HSE06 predicts that Sr2PtO3 [Imm2] has a computed least direct gap of 1.95 eV and a computed band gap with spin-orbit coupling of 1.74 eV.

HSE06 gives LiCuZnTe2 [Cm, no. 8] (no spin) a computed least direct gap of 1.70 eV and a density of 5.23 g/cm³.

HSE06 gives Cd3AsCl3 [Pm] a computed least direct gap of 1.73 eV and a computed band gap with spin-orbit coupling of 1.72 eV.

HSE06 gives Ag2ThF6 [P-62m, no. 189] a computed least direct gap of 4.53 eV and a computed band gap with spin-orbit coupling of 4.32 eV.

HSE06 predicts that Na3Si2B6 [P-3m1, no. 164] has a computed least direct gap of 1.71 eV.

HSE06 predicts that HgF2 [P42/mnm, no. 136] has a computed least direct gap of 2.79 eV.

HSE06 gives Cd3Zn7Al4Se15 [Cm, no. 8] a computed least direct gap of 2.67 eV.

HSE06 predicts that ZnS2 [Pa-3] has a computed least direct gap of 2.86 eV.

HSE06 predicts that MgSnO2(OH)2 [C2/m] has a computed least direct gap of 5.09 eV.

HSE06 gives CsPrF4 [Pnma, no. 62] (remark: 4f levels left out) a computed least direct gap of 9.07 eV.

HSE06 predicts that SmTiO2N [Pmc21, no. 26] (remark: 4f levels left out) has a computed least direct gap of 2.96 eV.

HSE06 gives Tl4SrTe3 [I4/mcm, no. 140] a computed least direct gap of 1.03 eV and a computed band gap with spin-orbit coupling of 0.35 eV.